DFT results

When surface decomposition of Ir(CO)* to Ir* + CO* over Ir(100) is calculated with optB88-vdW//rev-vdW-DF2 (remark: this method puts whole depositions too far uphill), the reaction energy E$_{rxn}$, non-interacting separate adsorbates is -0.08 eV.